Calculated properties

Crystal, System, Theory, Remark, Result
a-N57.14Si42.86, Os_Si defect, HSE, this method missed its lab check in oxides; a learned potential made the glass; often inside a band, "1σ site-to-site variation in the vertical trap level above E_V, charge state change -1 to -2 0.54 eV"
amorphous HfO2, Co on Hf's site, HSE, this method missed its lab check; a learned potential made the glass; often inside a band, "1σ site-to-site variation in the vertical trap level above E_V, charge state change -2 to -3 0.19 eV"
a-Al50N50 (at.%), Ru_Al defect, HSE, this method missed its lab check in oxides; a learned potential made the glass; only 2 of 6 sites gave a value, "1σ site-to-site variation in the vertical trap level above E_V, charge state change +2 to +3 0.14 eV"
a-La18.18Hf18.18O63.64 (at.%), Cl_i defect, HSE, this method missed its lab check; a learned potential made the glass, "1σ site-to-site variation in the vertical trap level above E_V, charge state change 0 to -1 0.27 eV"
a-Sr20Ti20O60 (at.%), Ag_i defect, HSE, this method missed its lab check; a learned potential made the glass; only 3 of 6 sites gave a value, "1σ site-to-site variation in the vertical trap level above E_V, charge state change +3 to +2 0.34 eV"
amorphous MgAl2O4, Cr on Mg's site, HSE, this method missed its lab check; a learned potential made the glass, "1σ site-to-site variation in the vertical trap level above E_V, charge state change +3 to +2 1.08 eV; 1σ site-to-site variation in the vertical trap level above E_V, charge state change +2 to +1 0.58 eV; 1σ site-to-site variation in the vertical trap level above E_V, charge state change +1 to 0 0.67 eV; 1σ site-to-site variation in the vertical trap level above E_V, charge state change 0 to +1 0.52 eV; 1σ site-to-site variation in the vertical trap level above E_V, charge state change -1 to 0 0.18 eV"
a-La20Al20O60 (at.%), Cl_i defect, HSE, this method missed its lab check; a learned potential made the glass, "1σ site-to-site variation in the vertical trap level above E_V, charge state change 0 to -1 0.39 eV"
amorphous Nb2O5, Co on Nb's site, HSE, this method missed its lab check; a learned potential made the glass, "1σ site-to-site variation in the vertical trap level above E_V, charge state change -2 to -3 0.35 eV; 1σ site-to-site variation in the vertical trap level above E_V, charge state change -3 to -2 0.27 eV"
a-Zr33.33O66.67 (at.%), Ni_i defect, HSE, this method missed its lab check; a learned potential made the glass; only 2 of 6 sites gave a value, "1σ site-to-site variation in the vertical trap level above E_V, charge state change +3 to +4 0.07 eV"
a-Si40N40O20 (at.%), Pd_Si defect, HSE, this method missed its lab check in oxides; a learned potential made the glass, "1σ site-to-site variation in the vertical trap level above E_V, charge state change +1 to 0 0.39 eV; 1σ site-to-site variation in the vertical trap level above E_V, charge state change 0 to -1 0.80 eV"
amorphous SiO2, Ni on Si's site, HSE, this method missed its lab check; a learned potential made the glass; HSE06 spreads holes too much in silica, "1σ site-to-site variation in the vertical trap level above E_V, charge state change +1 to 0 0.56 eV; 1σ site-to-site variation in the vertical trap level above E_V, charge state change 0 to -1 1.52 eV"
a-Si36.36N18.18O45.45 (at.%), Cl_N defect, HSE, this method missed its lab check in oxides; a learned potential made the glass; HSE06 spreads holes too much in silica, "1σ site-to-site variation in the vertical trap level above E_V, charge state change -1 to 0 1.14 eV"
amorphous SnO2, Mn on Sn's site, HSE, this method missed its lab check; a learned potential made the glass; only 2 of 6 sites gave a value, "1σ site-to-site variation in the vertical trap level above E_V, charge state change 0 to +1 0.07 eV"
a-Al42.86N14.29O42.86 (at.%), Cu_i defect, HSE, this method missed its lab check in oxides; a learned potential made the glass, "1σ site-to-site variation in the vertical trap level above E_V, charge state change +2 to +1 0.28 eV; 1σ site-to-site variation in the vertical trap level above E_V, charge state change 0 to +1 0.61 eV; 1σ site-to-site variation in the vertical trap level above E_V, charge state change 0 to -1 0.36 eV; 1σ site-to-site variation in the vertical trap level above E_V, charge state change -1 to 0 0.50 eV"
amorphous In2O3, N on O's site, HSE, this method missed its lab check; a learned potential made the glass; often inside a band, "1σ site-to-site variation in the vertical trap level above E_V, charge state change 0 to -1 0.30 eV"